Computed values

crystal, symmetry, system, functional, remark, result
wurtzite GaN, P63mc, "Al on Ga's site next to Be on Ga's site, charge 0, Cs symmetry, local vibrational mode: the 7th highest of 8, shared by the defect's Be and Al, in a phonon gap", r²SCAN, -, share of the mode's kinetic energy (on the defect's Al) 0.33; share of the mode's kinetic energy (on the defect's Be) 0.26; share of the mode's kinetic energy (on an N 1.88 Å from the defect's Al) 0.08; angle of the motion from the c axis (for the defect's Al) 87 degrees
"C2H5/HfSi(210) adsorption system (Si-terminated surface, crystal axes chosen so that b < c < a)", -, -, rev-vdW-DF2, this method missed its lab check, formation energy (against CH4(g) and H2(g)) 1.13 eV
hafnon (HfSiO4), -, "Al_{Si}–H_{i} complex, charge +1, spin 1/2, about C1 symmetry, nucleus: Hf with 8 O at 2.05 to 2.31 Å, 2.2 Å from the atom with the most spin", HSE06, the isotropic part lacks core polarization, principal ¹⁷⁷Hf hyperfine value (smallest in size) -12.8 MHz; principal ¹⁷⁷Hf hyperfine value (middle in size) -13.2 MHz; principal ¹⁷⁷Hf hyperfine value (largest in size) -15.3 MHz
"gallium zinc oxide (amorphous, 1 Ga per 2 Zn)", -, "14 O atoms (those within 4 Å of the defect) at an O vacancy (charge +2; the missing O was bonded to 1 Ga and 2 Zn; nearest metals Zn at 1.8 Å, Ga at 1.9 Å, Zn at 2.2 Å, Ga at 3.1 Å and Zn at 3.4 Å)", r²SCAN, "not checked against measurements; a learned potential made the glass; includes a lasting rearrangement of the glass; without the cell's charged background, about 0.2 eV higher per unit of positive charge", mean initial-state O 1s binding-energy shift (relative to the same atoms without the defect) 0.07 eV
Si2N2O on (001) silicon, -, "Si dangling bond (backed by three Si, a centre of the Pb family) with added OH near the interface, 0.9 Å into the Si from interface 1", HISS, "one site in one model; the site was built around H, so may be tight; a lower structure may be missing; its depth differs with its charge; not checked against measurements", "passivation reaction energy (negative if exothermic) exchanging atoms with O2 molecules and H2 molecules (Fermi level at mid-gap of Si) -4.01 eV; passivation reaction energy (negative if exothermic) from H2O, releasing 1/2 H2 (Fermi level at mid-gap of Si) -1.25 eV"
interstitial O near the interface of amorphous HfO2 on amorphous InGaZnO4, -, "3.8 Å into the amorphous HfO2 from interface 1, bonded to 3 Hf at charge +2, bonded to 1 Ga + 2 Hf + 1 In at charge -2", HSE06, one site in one model; the defect moves or rebonds away from this site; this method missed its lab check, isotropic O-17 hyperfine coupling of the atom with the most spin (charge state -1) -60.7 MHz
SiH2I2 adsorbed on bare Pd(111), -, "coverage 0.95 per nm², reacted: split into SiH (on Pd), H (on Pd) and 2 × I (on Pd), 1 Si-H and 2 I-Si bonds opened", r2SCAN+rVV10, -, net Bader charge on the adsorbate's original atoms 1.04 e; work function change on adsorption -0.47 eV
a-In–Ga–Zn–O with cation ratio In:Ga:Zn = 10:1:1, -, "O atom (bonded to 3 In and 1 Zn; 3.08 Å from the defect) at an O vacancy (charge 0; the missing O was bonded to 3 In; nearest metals In at 2.1 Å, In at 2.2 Å, In at 2.8 Å, In at 3.6 Å and In at 3.6 Å)", HSE06 on r2SCAN geometries, such values missed their lab check; a learned potential made the glass; it may ionize in a larger cell; includes a lasting rearrangement of the glass, quadrupole coupling C_Q of ¹⁷O -2.74 MHz
freestanding (101)-oriented tetragonal Hf0.5Zr0.5O2 (P42/nmc) thin film with a thickness of 6 cation layers, -, "indexed on a 3.6 × 3.6 × 5.2 Å cell, Hf and Zr in alternate planes, bare, doped with 1 Ta for Hf and 1 N for O per 45 Å² cell, dopants in the middle layers", one-shot HSE06 on r2SCAN+rVV10 orbitals and geometries, not checked against measurements; the doped film is only metastable; the k-mesh can miss a band edge, ionisation energy (mean of both faces) 7.84 eV; electron affinity (mean of both faces) 2.46 eV; calculated band gap (counting any surface states) 5.37 eV
amorphous Ga-Zn oxide (Ga:Zn = 5:1), -, "O atom (bonded to 2 Ga; 3.72 Å from the defect) at an O vacancy with one H 4.0 Å away (charge +1; as H on metal; the missing O was bonded to 3 Ga; the metals nearest to the vacant site are Ga at 1.7 Å, Ga at 2.1 Å, Ga at 2.4 Å, Ga at 3.0 Å and Ga at 3.4 Å)", LAK on r2SCAN geometries, such values missed their lab check; a learned potential made the glass; includes a lasting rearrangement of the glass, quadrupole coupling C_Q of ¹⁷O -4.53 MHz
Co, P63/mmc, "(0001) cleavage with Ca replacing Co atoms at the fracture plane, 4.78 Ca per nm² or 1 per 4 primitive cells of the plane, neutral cell, cut between atomic planes 1.98 Å apart", r2SCAN on rescaled PBEsol geometries, not checked against measurements, relaxed work of separation (both faces together) 1.245 J/m²
gaseous SnH3(CF3), -, name: trihydrido(trifluoromethyl)tin, binary-encounter-Bethe (BEB) theory on G0W0 levels//ωB97X-D3(BJ), not checked against measurements, total electron-impact ionization cross section at 12 eV 0.0233 Å²; total electron-impact ionization cross section at 15 eV 0.759 Å²; total electron-impact ionization cross section at 20 eV 2.58 Å²; total electron-impact ionization cross section at 30 eV 5.79 Å²; total electron-impact ionization cross section at 50 eV 8.63 Å²; total electron-impact ionization cross section at 70 eV 9.52 Å²
"reconstructed hydroxylated tetragonal SrTiO3(001), SrO-terminated, with OH bridging two Sr and lattice OH, after replacing 3.3 OH per nm² by Cl", -, 1.21 nm² cell, r2SCAN+rVV10, from a provisional projection, mean Cl-Sr ICOHP (added Cl bonded to 2 Sr) -1.05 eV; mean Cl-Sr bond order ICOBI (added Cl bonded to 2 Sr) 0.16
"tin-doped c-BN (F-43m) (Sn on 3.12% of B sites, 2.7×10²¹ Sn atoms per cm³)", -, "periodic array of neutral dopants, at the undoped r2SCAN lattice, no spin-orbit coupling", LAK on r2SCAN geometries, not checked against measurements, shift of the valence band edge on doping (aligned at the host's cores) 0.003 eV; spectral weight kept by the valence band edge 91 %; share of the valence band edge on Sn 2.9 %; shift of the conduction band edge on doping (aligned at the host's cores) -0.246 eV; spectral weight kept by the conduction band edge 96 %; share of the conduction band edge on Sn 13 %
atomic H adsorbed on Si-terminated CoSi2(111) precovered with 3.4 acac per nm², -, "1.49 nm² cell, acac: acetylacetonate", r2SCAN+rVV10//rev-vdW-DF2, the same calculation in rev-vdW-DF2 missed its lab check on clean surfaces; the surface itself rearranges; the layer rearranges into a lower form than its reference, formation energy (against H2(g)) -0.34 eV
InAlP2, P-4m2, "Mg_{Al}, with the pure elements as reservoirs", rev-vdW-DF2 with HSE06 band edges, not checked against measurements, formation energy with Fermi level in mid gap 0.31 eV; most stable charge with Fermi level in mid gap -1 e
bare β-Mo2N(001), -, "ordered monolayer of the carboxylic acid C13H26O2 (R-COOH → RCOO* + ½ H2, R = dodecyl)", optB88-vdW on rev-vdW-DF2 geometries, "not checked against measurements; r2SCAN+rVV10's magnetism here may be an artefact; the uncoated surface has a lower, rebuilt form; a small difference, which magnifies errors", "reaction energy per added molecule (on going from 3.69 to 5.54 per nm², negative if favourable) -4.1 eV"
baddeleyite (ZrO2), -, "C_{i}, net spin 0 μB at charge 0 and 1 μB at charge -1, in a metastable form at charge 0", DD-r2SCAN, one charge is never the lowest (negative U); a lower electronic state was found; such values missed their lab check, vertical emission energy if radiative (electron capture at charge 0) 0.56 eV; vertical photoionization energy (electron release from charge -1) 3.54 eV
Si2N2O, Cmc21, "Cr on Si's site, net spin 1 μB at charge +1 and 2 μB at charge 0", r²SCAN, -, mass-weighted displacement ΔQ between the charge states (+1/0) 1.14 amu^½ Å; largest displacement of an atom between the charge states (+1/0) 0.12 Å
"indium zinc oxide (amorphous, 1 In per 2 Zn)", -, "Zn atom (neighbours O at 1.93, 1.96, 1.97 and 2.05 Å; nearest metal Zn at 3.08 Å; 2.43 Å from the defect) at interstitial H (charge +1; as a hydroxyl; nearest metals Zn at 2.4 Å, Zn at 2.5 Å, Zn at 2.6 Å, Zn at 2.7 Å and In at 2.7 Å)", HSE06 on r2SCAN geometries, such values missed their lab check; a learned potential made the glass, quadrupole coupling C_Q of ⁶⁷Zn 15.0 MHz; field-gradient asymmetry η 0.39
HfB2, P6/mmm, "(10-10) cleavage, AlB2-type structure, cut between atomic planes 0.91 Å apart, with Hf outermost on one side and B on the other", r2SCAN+rVV10 on r2SCAN geometries, not checked against measurements; r2SCAN probably overstates the clean faces' magnetism, "relaxed work of separation (both faces together, in the 1×1 cell) 9.09 J/m²; rigid work of separation (both faces together, unrelaxed) 10.15 J/m²; peak traction (in rigid separation, estimated at r2SCAN's peak opening) 60.1 GPa"
H loss from adsorbed NH3 to give NH2* and H* on the Al/Co termination of CoAl(110) after preadsorption of 6.6 AlCl/nm², -, 0.91 nm² cell, rev-vdW-DF2, this method missed its lab check on clean surfaces' barriers, "activation barrier from the adsorbed reactant 1.04 eV; reverse activation barrier from the separately adsorbed products 1.22 eV; energy of the transition state less that on the clean surface, both relative to the gas 0.22 eV"
a-In–Ga–Zn–O with cation ratio In:Ga:Zn = 2:1:3, -, "O atom (bonded to 1 Ga and 2 Zn; 2.60 Å from the defect) at interstitial H (charge +1; as a hydroxyl; nearest metals In at 2.5 Å, In at 2.7 Å, In at 2.8 Å, Zn at 2.9 Å and Zn at 3.1 Å)", r²SCAN, such values missed their lab check; a learned potential made the glass, quadrupole coupling C_Q of ¹⁷O 4.22 MHz; field-gradient asymmetry η 0.25
reaction AlH3(N(CH3)3)* → AlH3* + N(CH3)3* on Ru(0001) precovered with 13.8 Al per nm², -, 1.02 nm² cell, harmonic transition-state theory on RPBE//rev-vdW-DF2, "an adsorbed state may be short-lived; the surface itself rearranges; no saddle, as the path falls straight to the products; may be too fast, as any rise to the separated fragments isn't counted", log10 of the forward rate constant in s⁻¹ (200 °C) 10.1
Ti2AlC, P63/mmc, "interstitial chlorine diffusion, in the fastest direction, within the (001) plane, under 1 bar each of HCl and H2, as if the solution stayed dilute and no compound formed", r2SCAN + harmonic transition-state theory, "not checked against measurements; one saddle of the network is mostly a move of host atoms, with an assumed prefactor; a lower path may have been missed", log10 of the permeability in atoms/(m s) (100 °C) -20.8; log10 of the permeability in atoms/(m s) (400 °C) -3.7; log10 of the permeability in atoms/(m s) (800 °C) 4.4
zinc-blende BP, F-43m, Nb on B's site, r²SCAN, the spin is unsure, "unpaired electrons (charge +2) 0.0; unpaired electrons (charge +1) 1; unpaired electrons (charge 0) 2; local moment on the Nb atom (charge +1, in its PAW sphere) 0.53 μB; local moment on the Nb atom (charge 0, in its PAW sphere) 1.17 μB"
bare wurtzite ZnO(10-10), -, "F atom (bonded to Zn of the surface) of reacted NF3 (split into FN (on O) and 2 × F (on Zn)), coverage 0.75 per nm²", PBEsol ΔSCF on r2SCAN+rVV10 geometries, "not checked against measurements; other products may be lower; less sure, as electrons probably drifted into a level that the hole pulls down", core-level F 1s binding-energy shift (relative to F bonded to N in gaseous NF3) -6.66 eV
a-In–Ga–Zn–O with cation ratio In:Ga:Zn = 1:4:1, -, "Zn atom (bonded to 4 O at 1.94 to 2.01 Å), defect-free, quenched sample 8", r2SCAN with semicore states, such values missed their lab check; a learned potential made the glass, quadrupole coupling C_Q of ⁶⁷Zn 15.2 MHz
Al at the Σ3 (111)[1-10] STGB of W (bcc), -, "substituting for W, 1.44 solute atoms per nm²", PBEsol+SOC + Landauer transport, the same calculation in r2SCAN missed its lab check on pure metals' clean boundaries; the functionals differ widely on the added resistance; may not be converged, specific resistance added to the clean boundary's 0.14 fΩ m²; specific resistance 1.58 fΩ m²; mean electron reflection probability 55.5 %; Landauer conductance per area 0.3517 ×10¹⁵ S/m²
amorphous Ga-Zn oxide (Ga:Zn = 1:5), -, "Zn atom (bonded to 4 O at 1.89 to 2.11 Å) (the highest in coupling of 3 such), defect-free, quenched sample 3", LAK on r2SCAN geometries, such values missed their lab check; a learned potential made the glass, quadrupole coupling C_Q of ⁶⁷Zn 26.0 MHz
polar-oriented GaN with Si3N4 overlayers, -, Si atom (bonded to 3 N at 1.64 to 1.71 Å; 1.9 Å from the defect's centre; 4.5 Å into the amorphous Si3N4 from the interface at the N face (000-1) of GaN) at an N vacancy (charge +3; 5.3 Å into the amorphous Si3N4 from the interface at the N face (000-1) of GaN) in a stack, HSE06 ΔSCF, atoms' shifts narrowly missed their lab check; one small model of the interface; includes a wider rearrangement of the stack; the frozen core made Si's shifts 12% too large in test molecules, core-level Si 2p binding-energy shift (relative to the same atom without the defect) 1.53 eV
alpha-quartz SiO2, P3221, "Tc on Si's site, charge +1, spin 1, about C2 symmetry, nucleus: Si with 4 O at 1.59 to 1.66 Å, 3.23 Å from the atom with the most spin, mean of 2 alike", HSE06, -, net spin on the atom (in its Voronoi cell) 0.007 electrons; net s spin on the atom (in its PAW sphere) 0.001 electrons; net p spin on the atom (in its PAW sphere) 0.003 electrons; net d spin on the atom (in its PAW sphere) 0.003 electrons